Task: estimate the HSE06+D3(BJ) result for an O vacancy near the interface of amorphous HfO2 on monolayer MoS2 (1.1 Å into the amorphous HfO2 from interface 1, total charge +2, reaction: H in the O vacancy + H on a nearby anion → the vacancy + H2) (remark: one path at one site in one model; may include a change elsewhere in the stack; the reactants have a lower arrangement; not checked against measurements).
Answer: E_a (forward) 1.19 eV and reaction energy -0.04 eV

Task: estimate the DFT-HSE06 result for a near-interface Si dangling bond with three O back-bonds at SiO2/Si-strained Si0.75Ge0.25(001) (3.6 Å into the amorphous SiO2 from interface 2, total charge 0, reaction: Si-H + HF → Si-F + H2) (remark: one path at one site in one model; not checked against measurements).
Answer: E_a (forward) 1.74 eV

Task: estimate the r2SCAN+rVV10 result for a regular Si-N bond near the interface of nitrided SiO2 on Si(001) (1.5 Å into the amorphous SiO2 from interface 1, total charge 0, reaction: Si-N + H2 → Si-H + H-N) (remark: one path at one site in one model; may include a change elsewhere in the stack; the reactants have a lower arrangement; not checked against measurements).
Answer: E_a (forward) 1.92 eV and reaction energy 0.16 eV

Task: estimate the DFT-r2SCAN result for near-interface oxygen vacancy in a-SiO2/a-InGaZnO4 (0.1 Å into the amorphous SiO2 from interface 2, total charge 0, reaction: the O vacancy + H2 → 2 H on its cations) (remark: one path at one site in one model; not checked against measurements).
Answer: E_a (forward) 1.35 eV, backward barrier 2.25 eV and reaction energy -0.90 eV

Task: estimate the RPBE result for a C dangling bond on a top-layer C_Si antisite back-bonded to three C atoms near the polar-face SiO2/4H-SiC interface (model 4) (0.9 Å into the 4H-SiC from interface 1, the Si face, (0001), of 4H-SiC against SiO2, total charge 0, reaction: among the atoms of C• + NH3, a step that breaks Si-N and forms C-N) (remark: one path at one site in one model; a more direct path may be much lower; not checked against measurements).
Answer: E_a (forward) 0.41 eV

Task: estimate the DFT-HSE06 result for near-interface oxygen vacancy in a-HfO2/a-In2O3 (5.4 Å into the amorphous HfO2 from interface 1, total charge +2, reaction: H in the O vacancy + H on a nearby anion → the vacancy + H2) (remark: one path at one site in one model; an end point may not be fully relaxed; may include a change elsewhere in the stack; more than one step, with one saddle converged; not checked against measurements).
Answer: E_a (forward) 1.11 eV and backward barrier 0.34 eV

Task: estimate the DFT-HSE06 result for a Ge3≡Ge• dangling bond near the SiO2/Ge(001) interface (0.7 Å into the Ge from interface 1, total charge +1, reaction: Ge-H + H in a bond of the channel → bare Ge + H2) (remark: one path at one site in one model; not checked against measurements).
Answer: E_a (forward) 0.87 eV, backward barrier 0.75 eV and reaction energy 0.12 eV

Task: estimate the DFT-r2SCAN result for an As dangling bond (backed by three Ga) near the interface of HfO2 on GaAs(110) (1.2 Å into the GaAs from interface 2, the lower (110) face of GaAs against HfO2, total charge +1, reaction: As-H + H in a bond of the channel → bare As + H2) (remark: one path at one site in one model; the bonds that change differ from those named; the H2 is bound to the site; a lower spin state wasn't relaxed; not checked against measurements).
Answer: E_a (forward) 1.67 eV

Q: What does r2SCAN+rVV10 give for a •Si≡Si_3 centre near the interface of Si(001)/SiO2/HfO2 (0.6 Å into the Si from interface 4, the lower (001) face of Si against SiO2, total charge 0, reaction: Si• + NH3 → Si-NH2 + H) (remark: one path at one site in one model; the released atom ends up bonded, not free; the bonds that change differ from those named; not checked against measurements)?
A: The E_a (forward) is 1.33 eV.

Task: estimate the DFT-HSE06 result for a near-interface N dangling bond back-bonded to two Si for Si4O5N2 on Si(001) (3.7 Å into the amorphous Si4O5N2 from interface 2, total charge 0, reaction: N-H → bare N + H on a nearby anion) (remark: one path at one site in one model; not checked against measurements).
Answer: E_a (forward) 2.94 eV, backward barrier 0.36 eV and reaction energy 2.58 eV

Task: estimate the DFT-HSE06 result for a Si dangling bond (backed by three Si) near the interface of Al2O3 on Si(001) (0.9 Å into the Si from interface 1, the upper (001) face of Si against Al2O3, total charge 0, reaction: Si-H + H′2 → Si-H′ + HH′) (remark: one path at one site in one model; more than one step, with one saddle converged; this method missed its lab check).
Answer: E_a (forward) 1.65 eV and backward barrier 1.65 eV

Task: estimate the HISS result for a Si dangling bond (backed by two Ge and one Si) near the interface of HfO2/SiO2 on Si0.75Ge0.25(001) strained to Si (0.6 Å into the Si0.75Ge0.25 from interface 4, the lower (001) face of Si0.75Ge0.25 against SiO2, total charge 0, reaction: Si-F + H2O → Si-OH + HF) (remark: one path at one site in one model; not checked against measurements).
Answer: E_a (forward) 1.75 eV, backward barrier 1.42 eV and reaction energy 0.33 eV

Q: What does r2SCAN+rVV10 give for a threefold-coordinated Ga with a dangling bond, bonded to two Sb and one O, near the interface of Al2O3 on the Ga-terminated GaSb(001) surface (0.2 Å into the GaSb from interface 1, the upper cation-terminated (001) face of GaSb against Al2O3, total charge 0, reaction: Ga• + H2 → Ga-H + H) (remark: one path at one site in one model; the released atom ends up bonded, not free; not checked against measurements)?
A: The E_a (forward) is 1.24 eV.

Task: estimate the DFT-r2SCAN result for V_O defect in the interface region of Al2O3 on GaN(0001) (0.8 Å into the amorphous Al2O3 from interface 1, the Ga face, (0001), of GaN against Al2O3, total charge +2, reaction: H in the O vacancy + H on a nearby anion → the vacancy + H2) (remark: one path at one site in one model; not checked against measurements).
Answer: E_a (forward) 1.56 eV, backward barrier 0.46 eV and reaction energy 1.10 eV

Q: What does DFT-HSE06 give for an O vacancy near the interface of the (001) face of monoclinic HfO2 on amorphous SiO2 (1.5 Å into the monoclinic HfO2 from interface 1, total charge +1, reaction: H in the O vacancy → the vacancy + H on a nearby anion) (remark: one path at one site in one model; not checked against measurements)?
A: The E_a (forward) is 2.37 eV, the backward barrier is 0.57 eV and the reaction energy is 1.79 eV.

Task: estimate the RPBE result for near-interface oxygen vacancy in a-Al2O3/a-InGa3Zn2O8 (1.2 Å into the amorphous Al2O3 from interface 1, total charge 0, reaction: the O vacancy + H2 → 2 H on its cations) (remark: one path at one site in one model; not checked against measurements).
Answer: E_a (forward) 0.59 eV